{"compound": "Ga2AlPSb2", "space_group": "Imm2", "method": "PET-OMAD-S (machine-learned potential)", "Hill-averaged shear modulus GH [GPa]": 30.88, "Hill Young's modulus EH [GPa]": 78.59, "Poisson's ratio (Voigt–Reuss–Hill average)": 0.273, "empirical Vickers hardness estimate [GPa]": 4.663, "polycrystalline longitudinal sound velocity [km s⁻¹]": 4.550, "aggregate shear-wave velocity VS [km s⁻¹]": 2.544}
{"compound": "EuGe2-type barium disilicide", "system": "+1.5% biaxial strain in the (0001) plane, other dimensions held", "observed": "unstrained BaSi2 (orthorhombic, BaSi2 type, Pnma): band gap = 1.3 eV (300 K, indirect; one of two listed values)", "method": "HSEsol", "calculated VBM–CBM gap [eV]": 0.00}
{"compound": "Cd3PbSn2Se4Te2", "space_group": "C2", "method": "r²SCAN", "average distance between Pb and its 6 nearest neighbours [Å]": 3.108, "average distance between Cd and its 6 nearest neighbours [Å]": 2.968}
{"compound": "GaBNAs", "space_group": "P-6m2", "system": "at 1 GPa", "method": "r2SCAN+D3(BJ)", "remark": "doubtful: two programs disagree under rev-vdW-DF2", "unit-cell parameter c [Å]": 6.714}
{"compound": "Na3InP2", "space_group": "Ibam", "method": "GGA-PBEsol", "hole effective mass (harmonic mean over directions) [m_0]": 0.340, "Hill-averaged shear modulus GH [GPa]": 8.71, "Hill Young's modulus EH [GPa]": 22.76, "Poisson's ratio (Voigt–Reuss–Hill average)": 0.306, "polycrystalline longitudinal sound velocity [km s⁻¹]": 3.343}
{"compound": "Ga5Al3N7As", "space_group": "P3m1", "method": "MACE-MPA-0 (machine-learned potential)", "lowest optical-branch frequency at the BZ center (negative for an imaginary mode) [cm⁻¹]": 44.99}
{"compound": "Zn2GeSiN4", "space_group": "I-4", "method": "GAM", "remark": "without LO-TO splitting", "highest optical phonon frequency at Γ [cm⁻¹]": 787}
{"compound": "Hg5S2Te3", "space_group": "R3m", "method": "Stillinger-Weber (force field)", "lowest optical-branch frequency at the BZ center (negative for an imaginary mode) [cm⁻¹]": 23.23}
{"compound": "Ti4SnPN2", "space_group": "P-6m2", "method": "HSE06", "volume [Å³ per atom]": 13.0}
{"compound": "MgAgInSe3", "space_group": "Cm", "method": "TASK", "remark": "doubtful", "hole effective mass (harmonic mean over directions) [m_0]": 0.929}
{"compound": "LaPbO2Br", "space_group": "I4mm", "system": "+2% biaxial strain in the (001) plane", "method": "GGA-PBEsol", "lowest optical-branch frequency at the BZ center (negative for an imaginary mode) [cm⁻¹]": 58.00, "mean high-frequency relative permittivity": 5.203, "orientationally averaged refractive index in the long-wavelength limit": 2.281, "extraordinary minus ordinary refractive index": -0.122}
{"compound": "Ca2Os2Ge2C", "space_group": "C2/m", "method": "r²SCAN", "formation energy [eV/atom]": -0.50}